cubic YThRu$_2$ [No. 221] by r²SCAN+rVV10 -> volume 20.8 Å³ per atom